Crystal; System; Method; Remark; Result
amorphous mixed oxide of indium, gallium and zinc in the atomic proportions 1:3:6; "O atom (neighbours Zn at 1.97 Å (which has 4 O), Zn at 2.00 Å (4 O), In at 2.03 Å (5 O); 2.81 Å from the defect) at an O vacancy (charge 0; the missing O was bonded to 1 In, 2 Ga and 1 Zn; nearest metals Ga at 1.6 Å, Ga at 1.7 Å, Zn at 1.8 Å, In at 2.8 Å and Ga at 3.2 Å), broadening = 1 eV, energy calibrated to expt. ZnO peak"; LAK with a full core hole on r2SCAN geometries; "not checked against measurements; a learned potential made the glass"; "X-ray absorption cross-section σ at O K-edge peak 1 of 3 0.97 Mb; O K-edge XANES peak height (absolute cross section, 2nd of 3 peaks) 0.63 Mb; O K-edge absorption cross section at the 3rd of 3 peaks 0.70 Mb"
amorphous InGaZnO4; "O atom (neighbours Zn at 2.09 Å (which has 3 O), In at 2.10 Å (6 O), In at 2.25 Å (5 O), In at 2.33 Å (6 O); 2.57 Å from the defect) at an O vacancy (charge 0; the missing O was bonded to 1 In, 1 Ga and 2 Zn; nearest metals Zn at 1.5 Å, Ga at 2.0 Å, Zn at 2.3 Å, In at 2.9 Å and Ga at 3.3 Å), 1 eV broadening, energy scale calibrated to ZnO's measured peak"; LAK with a full core hole on r2SCAN geometries; "not checked against measurements; a learned potential made the glass"; "X-ray absorption cross-section σ at O K-edge peak 1 of 3 0.95 Mb; O K-edge XANES peak height (absolute cross section, 2nd of 3 peaks) 0.93 Mb; O K-edge absorption cross section at the 3rd of 3 peaks 0.57 Mb"
amorphous mixed oxide of indium, gallium and zinc in the atomic proportions 2:1:1; O atom (neighbours Zn at 1.88 Å (which has 4 O), Zn at 1.89 Å (4 O), In at 2.09 Å (6 O)), sample 3, generated by quenching, no defect introduced, smeared by 1 eV, energy axis anchored to the peak position measured for ZnO; r2SCAN with half a core hole; "not checked against measurements; a learned potential made the glass"; "X-ray absorption cross-section σ at O K-edge peak 1 of 3 0.82 Mb; O K-edge XANES peak height (absolute cross section, 2nd of 3 peaks) 1.10 Mb; O K-edge absorption cross section at the 3rd of 3 peaks 1.14 Mb"
amorphous mixed oxide of indium, gallium and zinc in the atomic proportions 3:1:2; "O atom (of a hydroxyl; neighbours Zn at 2.01 Å (which has 6 O), In at 2.18 Å (5 O), In at 2.36 Å (6 O); H at 0.967 Å; 0.97 Å from the defect) at interstitial H (charge +1; as a hydroxyl; nearest metals Zn at 2.4 Å, In at 2.5 Å, Ga at 2.6 Å, Ga at 2.9 Å and In at 2.9 Å), broadening = 1 eV, energy calibrated to expt. ZnO peak"; r2SCAN with a full core hole; "not checked against measurements; a learned potential made the glass; includes a lasting rearrangement of the glass"; "X-ray absorption cross-section σ at O K-edge peak 1 of 2 1.13 Mb; O K-edge XANES peak height (absolute cross section, 2nd of 2 peaks) 0.93 Mb"
amorphous In2O3; O atom (neighbours In at 2.05 Å (which has 4 O), In at 2.07 Å (5 O), In at 2.08 Å (5 O)), defect-free, quenched sample 2, 1 eV broadening, energy scale calibrated to ZnO's measured peak; LAK with a full core hole on r2SCAN geometries; "not checked against measurements; a learned potential made the glass"; "X-ray absorption cross-section σ at O K-edge peak 1 of 3 0.87 Mb; O K-edge XANES peak height (absolute cross section, 2nd of 3 peaks) 0.68 Mb; O K-edge absorption cross section at the 3rd of 3 peaks 0.72 Mb"
amorphous mixed oxide of indium, gallium and zinc in the atomic proportions 4:1:1; O atom (neighbours Ga at 1.88 Å (which has 4 O), In at 2.22 Å (6 O), Zn at 2.28 Å (5 O), In at 2.35 Å (6 O)), sample 3, generated by quenching, no defect introduced, smeared by 1 eV, energy axis anchored to the peak position measured for ZnO; r2SCAN with a full core hole; "not checked against measurements; a learned potential made the glass"; "X-ray absorption cross-section σ at O K-edge peak 1 of 3 1.23 Mb; O K-edge XANES peak height (absolute cross section, 2nd of 3 peaks) 0.90 Mb; O K-edge absorption cross section at the 3rd of 3 peaks 0.47 Mb"
amorphous In-Ga oxide (In:Ga = 3:1); O atom (neighbours Ga at 1.85 Å (which has 4 O), In at 2.11 Å (6 O), In at 2.20 Å (6 O)), defect-free, quenched sample 3, 1 eV broadening, energy scale calibrated to ZnO's measured peak; LAK with a full core hole on r2SCAN geometries; "not checked against measurements; a learned potential made the glass"; "X-ray absorption cross-section σ at O K-edge peak 1 of 3 1.07 Mb; O K-edge XANES peak height (absolute cross section, 2nd of 3 peaks) 0.69 Mb; O K-edge absorption cross section at the 3rd of 3 peaks 0.66 Mb"
amorphous mixed oxide of indium, gallium and zinc in the atomic proportions 5:1:6; O atom (neighbours Zn at 1.91 Å (which has 4 O), In at 2.06 Å (5 O), In at 2.20 Å (6 O), Zn at 2.26 Å (5 O)), sample 2, generated by quenching, no defect introduced, smeared by 1 eV, energy axis anchored to the peak position measured for ZnO; r2SCAN with half a core hole; "not checked against measurements; a learned potential made the glass"; "X-ray absorption cross-section σ at O K-edge peak 1 of 4 0.84 Mb; O K-edge XANES peak height (absolute cross section, 2nd of 4 peaks) 0.84 Mb; O K-edge absorption cross section at the 3rd of 4 peaks 0.85 Mb; maximum cross-section of the 4th of 4 peaks in the O K-edge absorption spectrum 0.51 Mb"
amorphous In-Ga-Zn oxide (In:Ga:Zn = 1:1:4); O atom (neighbours Ga at 1.82 Å (which has 4 O), Ga at 1.87 Å (4 O), Zn at 2.02 Å (5 O)), defect-free, quenched sample 2, rearranged to a lower form, 1 eV broadening, energy scale calibrated to ZnO's measured peak; r2SCAN with a full core hole; "not checked against measurements; a learned potential made the glass"; "X-ray absorption cross-section σ at O K-edge peak 1 of 3 1.08 Mb; O K-edge XANES peak height (absolute cross section, 2nd of 3 peaks) 0.98 Mb; O K-edge absorption cross section at the 3rd of 3 peaks 0.43 Mb"
Ga2O3 (amorphous); O atom (neighbours Ga at 1.82 Å (which has 4 O), Ga at 1.84 Å (5 O), Ga at 1.85 Å (4 O)), sample 1, generated by quenching, no defect introduced, smeared by 1 eV, energy axis anchored to the peak position measured for ZnO; r2SCAN with half a core hole; "not checked against measurements; a learned potential made the glass"; "X-ray absorption cross-section σ at O K-edge peak 1 of 3 1.47 Mb; O K-edge XANES peak height (absolute cross section, 2nd of 3 peaks) 1.28 Mb; O K-edge absorption cross section at the 3rd of 3 peaks 0.47 Mb"
amorphous In-Ga-Zn oxide (In:Ga:Zn = 1:2:1); O atom (neighbours Zn at 1.93 Å (which has 4 O), In at 2.04 Å (5 O), In at 2.20 Å (6 O)), defect-free, quenched sample 1, 1 eV broadening, energy scale calibrated to ZnO's measured peak; r2SCAN with half a core hole; "not checked against measurements; a learned potential made the glass"; "X-ray absorption cross-section σ at O K-edge peak 1 of 3 1.15 Mb; O K-edge XANES peak height (absolute cross section, 2nd of 3 peaks) 0.74 Mb; O K-edge absorption cross section at the 3rd of 3 peaks 0.66 Mb"
amorphous mixed oxide of indium, gallium and zinc in the atomic proportions 1:1:2; "O atom (neighbours Zn at 1.95 Å (which has 5 O), Zn at 1.96 Å (4 O), Zn at 2.07 Å (4 O), In at 2.20 Å (4 O); 3.38 Å from the defect) at an O vacancy (charge 0; the missing O was bonded to 2 In and 2 Zn; nearest metals Zn at 1.7 Å, In at 1.7 Å, In at 2.3 Å, Zn at 3.0 Å and Ga at 3.5 Å), broadening = 1 eV, energy calibrated to expt. ZnO peak"; r2SCAN with half a core hole; "not checked against measurements; a learned potential made the glass; the structure isn't a minimum in HSE06"; "X-ray absorption cross-section σ at O K-edge peak 1 of 2 1.52 Mb; O K-edge XANES peak height (absolute cross section, 2nd of 2 peaks) 0.60 Mb"
non-crystalline In-Ga oxide of metal composition In:Ga = 1:1; O atom (neighbours In at 2.03 Å (which has 6 O), In at 2.07 Å (6 O), In at 2.14 Å (6 O)), sample 3, generated by quenching, no defect introduced, smeared by 1 eV, energy axis anchored to the peak position measured for ZnO; LAK with a full core hole on r2SCAN geometries; "not checked against measurements; a learned potential made the glass"; "X-ray absorption cross-section σ at O K-edge peak 1 of 2 1.05 Mb; O K-edge XANES peak height (absolute cross section, 2nd of 2 peaks) 0.73 Mb"
amorphous mixed oxide of indium, gallium and zinc in the atomic proportions 4:2:3; O atom (neighbours In at 2.10 Å (which has 5 O), Zn at 2.13 Å (4 O), In at 2.13 Å (6 O), In at 2.17 Å (5 O)), sample 3, generated by quenching, no defect introduced, smeared by 1 eV, energy axis anchored to the peak position measured for ZnO; LAK with a full core hole on r2SCAN geometries; "not checked against measurements; a learned potential made the glass"; "X-ray absorption cross-section σ at O K-edge peak 1 of 3 0.99 Mb; O K-edge XANES peak height (absolute cross section, 2nd of 3 peaks) 0.75 Mb; O K-edge absorption cross section at the 3rd of 3 peaks 0.46 Mb"
non-crystalline In-Zn oxide of metal composition In:Zn = 1:1; O atom (neighbours Zn at 1.91 Å (which has 4 O), Zn at 2.02 Å (5 O), Zn at 2.06 Å (4 O), In at 2.23 Å (6 O)), sample 4, generated by quenching, no defect introduced, smeared by 1 eV, energy axis anchored to the peak position measured for ZnO; LAK with a full core hole on r2SCAN geometries; "not checked against measurements; a learned potential made the glass"; "X-ray absorption cross-section σ at O K-edge peak 1 of 2 1.04 Mb; O K-edge XANES peak height (absolute cross section, 2nd of 2 peaks) 0.48 Mb"
amorphous mixed oxide of indium, gallium and zinc in the atomic proportions 1:3:2; "O atom (of a hydroxyl; neighbours Zn at 2.00 Å (which has 4 O), Zn at 2.06 Å (4 O), In at 2.26 Å (5 O); H at 1.000 Å; 1.0 Å from the defect) at interstitial H (charge +1; as a hydroxyl; nearest metals Zn at 2.5 Å, In at 2.5 Å, Ga at 2.5 Å, Zn at 2.6 Å and In at 2.7 Å), broadening = 1 eV, energy calibrated to expt. ZnO peak"; LAK with a full core hole on r2SCAN geometries; "not checked against measurements; a learned potential made the glass"; "X-ray absorption cross-section σ at O K-edge peak 1 of 3 0.72 Mb; O K-edge XANES peak height (absolute cross section, 2nd of 3 peaks) 0.78 Mb; O K-edge absorption cross section at the 3rd of 3 peaks 1.39 Mb"
amorphous mixed oxide of indium, gallium and zinc in the atomic proportions 5:1:3; O atom (neighbours Ga at 1.83 Å (which has 4 O), Zn at 1.96 Å (4 O), In at 2.19 Å (6 O), In at 2.40 Å (6 O)), sample 1, generated by quenching, no defect introduced, smeared by 1 eV, energy axis anchored to the peak position measured for ZnO; LAK with a full core hole on r2SCAN geometries; "not checked against measurements; a learned potential made the glass"; "X-ray absorption cross-section σ at O K-edge peak 1 of 4 1.11 Mb; O K-edge XANES peak height (absolute cross section, 2nd of 4 peaks) 0.83 Mb; O K-edge absorption cross section at the 3rd of 4 peaks 0.64 Mb; maximum cross-section of the 4th of 4 peaks in the O K-edge absorption spectrum 0.39 Mb"
amorphous mixed oxide of indium, gallium and zinc in the atomic proportions 3:1:1; O atom (neighbours Ga at 1.81 Å (which has 4 O), In at 2.08 Å (6 O), In at 2.17 Å (5 O)), sample 4, generated by quenching, no defect introduced, smeared by 1 eV, energy axis anchored to the peak position measured for ZnO; r2SCAN with a full core hole; "not checked against measurements; a learned potential made the glass"; "X-ray absorption cross-section σ at O K-edge peak 1 of 4 0.88 Mb; O K-edge XANES peak height (absolute cross section, 2nd of 4 peaks) 0.67 Mb; O K-edge absorption cross section at the 3rd of 4 peaks 0.81 Mb; maximum cross-section of the 4th of 4 peaks in the O K-edge absorption spectrum 0.59 Mb"
amorphous mixed oxide of indium, gallium and zinc in the atomic proportions 2:1:2; O atom (neighbours Zn at 1.97 Å (which has 4 O), Zn at 2.04 Å (5 O), In at 2.11 Å (5 O), In at 2.18 Å (6 O)), sample 4, generated by quenching, no defect introduced, smeared by 1 eV, energy axis anchored to the peak position measured for ZnO; r2SCAN with half a core hole; "not checked against measurements; a learned potential made the glass"; "X-ray absorption cross-section σ at O K-edge peak 1 of 2 1.26 Mb; O K-edge XANES peak height (absolute cross section, 2nd of 2 peaks) 1.01 Mb"
amorphous mixed oxide of indium, gallium and zinc in the atomic proportions 10:1:1; mean spectrum of 8 random O atoms, sample 2, generated by quenching, no defect introduced, smeared by 1 eV, energy axis anchored to the peak position measured for ZnO; r2SCAN with a full core hole; "not checked against measurements; a learned potential made the glass"; "X-ray absorption cross-section σ at O K-edge peak 1 of 2 0.95 Mb; O K-edge XANES peak height (absolute cross section, 2nd of 2 peaks) 0.74 Mb"